{"compound": "oxygen vacancy near the a-HfO₂/a-InGaZn₄O₇ interface", "system": "site in the amorphous InGaZn₄O₇ film, 6.6 Å off interface 2, bonds to 1 gallium, 1 indium and 2 zinc", "method": "hybrid DFT (HSE06)", "remark": "one site in one model; a metastable level; the glass itself may hold the carrier; this method missed its lab check; includes rebonding", "vertical level above valence band of amorphous InGaZn4O7 (charge +1 to 0) [eV]": 3.00, "relaxation energy after the vertical transition (charge +1 to 0) [eV]": 1.02, "vertical level above valence band of amorphous InGaZn4O7 (charge 0 to +1) [eV]": 0.70, "relaxation energy after the vertical transition (charge 0 to +1) [eV]": 1.27, "mass-weighted displacement ΔQ between the charge states (+1/0) [amu^½ Å]": 10.0}
{"compound": "oxygen vacancy near the a-Al₂O₃/a-InGaZn₄O₇ interface", "system": "site in the amorphous InGaZn₄O₇ film, 1.0 Å off interface 1, bonds to 1 aluminum, 2 gallium and 1 zinc", "method": "hybrid DFT (HSE06)", "remark": "one site in one model; one charge is only metastable; the glass itself may hold the carrier; not converged with the cell's size; a lower structure may be missing; this method missed its lab check; includes rebonding", "vertical level above valence band of amorphous InGaZn4O7 (charge +1 to +2) [eV]": 0.81, "relaxation energy after the vertical transition (charge +1 to +2) [eV]": 2.40, "mass-weighted displacement ΔQ between the charge states (+2/+1) [amu^½ Å]": 17.0}